- Ni3AgCu2Au2 (R3m): MACE-MPA-0 (machine-learned potential) softest optical mode frequency at q = 0 (negative if unstable) 55.75 1/cm
- KScTi2O6 (P4/mmm), at 6 GPa: r²SCAN mean atomic volume 11 Å³/atom
- PbCd2SeTe2 (P3m1), at 2 GPa: r2SCAN+SOC harmonic average of the effective mass of holes over crystal directions 0.291 m_0
- V2TiSi2C5 (P3m1): PBEsol+DMFT largest screened d-shell local moment in the paramagnetic phase 0.245 Bohr magnetons, maximum short-time (τ = 0) d-shell moment 1.696 Bohr magnetons, ratio of the quasiparticle effective mass to the band mass 1.186
- Y3CoTe (P21/m), +4.5% shear strain between [010] and [100]: r²SCAN nearest-neighbor distance averaged over all atoms 2.826 Å, shortest bond length from Te to its first coordination sphere 3.123 Å, longest center-to-vertex distance in the Te coordination polyhedron 3.381 Å
- Co2Fe5Pd3 (P2/m): GGA-PBEsol mean atomic volume 12 Å³/atom
- Cu6Ga (R-3m): r²SCAN compression modulus 154 GPa
- Li3AsSSe3 (Cm): PET-OMat-S (machine-learned potential) compression modulus 26 GPa
- SiGe3N4O2 (P1), +1.5% biaxial strain in the (001) plane: HSE longest center-to-vertex distance in the N coordination polyhedron 1.842 Å, strain along the (001) plane normal -0.868 %
- Li2Ba2SbBi (P-6m2), +1.5% shear strain between [0001] and [11-20]: GGA-PBEsol (remark: doubtful) m_e* 0.32 m_0
- HgZn6S7 (R3m): Stillinger-Weber (force field) softest optical mode frequency at q = 0 (negative if unstable) 28.83 1/cm
- CuPS3 (P42/mnm): GGA-PBEsol formation energy -0.3 eV per atom